Simulation summary

Crystal; Symmetry; System; Method; Remark; Result
a-InGaO (In:Ga = 1:5); -; "O atom (neighbours Ga at 1.88 Å (which has 4 O), Ga at 1.89 Å (4 O), Ga at 1.98 Å (4 O); 2.21 Å from the defect) at an O vacancy (charge +2; the missing O was bonded to 1 In and 2 Ga; nearest metals Ga at 2.1 Å, Ga at 2.4 Å, In at 2.5 Å, Ga at 3.6 Å and Ga at 3.6 Å), spectral broadening 1 eV, measured ZnO peak used as the energy calibration standard"; r2SCAN with half a core hole; "such values missed their lab check; a learned potential made the glass; includes a lasting rearrangement of the glass"; "onset of the O K-edge absorption (where the cross-section reaches 0.25 Mb) 532.61 eV; centroid of the O K-edge absorption (over 528 to 548 eV) 538.69 eV; peak energy of the O K-edge absorption (1st of 2 peaks) 534.9 eV; peak energy of the O K-edge absorption (2nd of 2 peaks) 538.4 eV"
amorphous InGaZnO4 with 6.9 OH per nm²; -; "band of the bend of OH bonded to Ga and Si (the higher in wavenumber of 2 such; one mode per cell) at the reacting site after the step O-SiH2(NHtBu)* + H2O → O-SiH2(OH)* + tBuNH2 (earlier: SiH2(NHtBu)2 binds at O-H and loses NHtBu as tBuNH2), 1.2 nm² cell"; PBEsol; "not checked against measurements; one small patch, and a learned potential made the glass; the product may have lower forms; rough, from few k-points"; infrared intensity (per cell, summed over both in-plane directions) 350 km/mol
amorphous solid Ni60Al15O25; -; quenched melt, initial moments set parallel; PBEsol; "its elements have begun to separate, so it may depend on the cell's size; a learned potential made the glass"; density 6.48 g/cm³
H/Si(001)-(2×1); -; band of the bend of SiH bonded to three Si (2 modes per cell) at the reacting site before the step H* + H* → H2(g) (at neighbouring atoms of two dimers in one row (Si-H and Sn-H)), supercell cross-section 2.4 nm²; r2SCAN+rVV10; not checked against measurements; infrared intensity (per cell, field normal to the surface) 0.2 km/mol
amorphous In-Zn oxide (In:Zn = 5:1); -; "In atom (neighbours O at 2.04, 2.04 and 2.15 Å; nearest metal Zn at 3.13 Å; 2.71 Å from the defect) with the most spin in its sphere at an O vacancy holding one H (charge 0; as H on metal; the missing O was bonded to 4 In; nearest metals In at 1.8 Å, In at 2.4 Å, In at 2.7 Å, In at 2.7 Å and Zn at 3.4 Å)"; LAK on r2SCAN geometries; "a learned potential made the glass; it may ionize in a larger cell; this form is never the stable one in HSE06"; "net s spin on the atom (in its PAW sphere) 0.120 electrons; net p spin on the atom (in its PAW sphere) 0.104 electrons; net d spin on the atom (in its PAW sphere) -0.002 electrons"
Re_2/SiO2(101) (α-cristobalite, 2.4 OSiMe3 nm⁻², 2.4 OH nm⁻²); -; lowest-energy structure found, unreacted with the surface; r2SCAN+rVV10; "this method missed its lab check; an atom lies within the surface; may include a change of the surface itself; rests on an intact structure that is metastable against reacting with the surface"; "binding energy per atom against isolated adatoms (positive if bound) 1.82 eV; energy to detach one atom as an isolated adatom 3.64 eV"
elementary step Si2H6* → 2 SiH3* on HfSi(210) with Si termination (indexed with b < c < a); -; -; rev-vdW-DF2; this method missed its lab check; energy of the transition state relative to the gas-phase reactant -1.45 eV
Mo at the Σ5 (210)[001] symmetric tilt grain boundary in fcc Cu; -; substituting for Cu, 3.5 solute atoms per nm²; r2SCAN + Landauer transport; "this method missed its lab check on pure metals' clean boundaries; what a magnetic solute adds depends strongly on the functional; the functionals differ on the solute's moment; may not be converged"; "specific resistance added to the clean boundary's 0.596 fΩ m²; specific resistance 0.737 fΩ m²; mean electron reflection probability 46.0 %; Landauer conductance per area 0.6246 ×10¹⁵ S/m²"
layer of adsorbed CH3O on aluminum-terminated NiAl (100); -; cell cross-section 1.0 nm^2; r2SCAN+rVV10//rev-vdW-DF2; "not checked against measurements; the surface itself rearranges; at best metastable in rev-vdW-DF2; may be far too high, as forms that rebuild the surface were set aside"; mean formation energy per adsorbate (13.1 per nm², against CH4(g), H2O(g) and H2(g)) 0.30 eV
N2H4 adsorbed on bare TiN(111), ending in Ti; -; coverage 1.08 per nm², reacted: split into 2 × NH2 (on Ti), 1 N-N bond opened; RPBE; "the same calculation in r2SCAN+rVV10 missed its lab check; the slab's magnetism is unchecked; other products may be lower"; reactive adsorption energy from the gas (negative if exothermic) -4.61 eV
amorphous As2Se3; -; one triplet O2 molecule, at one cell's lowest site, centred 2.81 Å from the nearest atom of the undisturbed glass, closest contact O to Se 3.37 Å; rev-vdW-DF2 on r2SCAN+rVV10 geometries; "not checked against measurements; a learned potential made the glass; the search can miss sites where the gas takes an electron or reacts"; solution energy (from the free gas, negative if bound) -0.18 eV
free-standing (111) slab of polar orthorhombic (Pca21) HfO2 with 6 cation layers; -; polar axis [001], (1×2) slab, 2 OH⁻/H⁺ adsorbed on the positive/negative faces and 1 Hf-site Si per 90 Å² cell, dopants in the first cation layer of the positively polarized face; PBEsol on r2SCAN+rVV10 geometries; "not checked against measurements; sensitive to the arrangement of H"; change on doping in the vacuum-level step (polarization's positive face minus polarization's negative face) 0.19 eV
TiO2; P42/mnm; cleavage on the (101) plane, rutile-type structure, cut between atomic planes 0.97 Å apart, with O outermost on both sides; r²SCAN; -; "traction (at a rigid opening of 1.05 Å) 18.4 GPa; traction (at a rigid opening of 1.4 Å) 10.8 GPa; traction (at a rigid opening of 1.9 Å) 4.93 GPa; traction (at a rigid opening of 2.6 Å) 1.63 GPa; traction (at a rigid opening of 3.6 Å) 0.28 GPa"
Mg3CdTe4; P-43m; magnesium-site niobium, ordered alloy; r2SCAN+rVV10 with HSE06 band edges; "spin-orbit coupling matters here, and is left out; less sure for a partly filled d or f shell; the host's gap may be too narrow"; "transition level above valence band (+2/+1) 0.40 eV; transition level below conduction band (+2/+1) 2.35 eV; transition level above valence band (+1/0) 1.98 eV; transition level below conduction band (+1/0) 0.78 eV"
oxidative addition reaction Rh(Me-amd)(CO)2(g) + HF(g) → RhH(Me-amd)F(CO)2(g); -; Me-amd: N,N'-dimethylacetamidinate; transition-state theory with Eckart tunneling on ωB97M-V//ωB97X-D3(BJ); "this method missed its lab check on rates; may be far slower at low pressure"; "log10 of the reaction probability per collision (100 °C, high-pressure limit) -26.7; log10 of the reaction probability per collision (200 °C, high-pressure limit) -21.9; log10 of the reaction probability per collision (300 °C, high-pressure limit) -18.8; log10 of the reaction probability per collision (400 °C, high-pressure limit) -16.6"
bare (111)-oriented iridium surface; -; ordered monolayer of the amine C6H7N (R-NH2 → RNH2*, R = phenyl), surface density 4.49 molecules per nm², 2 in each cell; rev-vdW-DF2; "this kind of calculation missed its lab check; not every molecule is bonded to the surface"; monolayer thickness (from the uncoated surface's top atom to the molecules', not counting H) 5.9 Å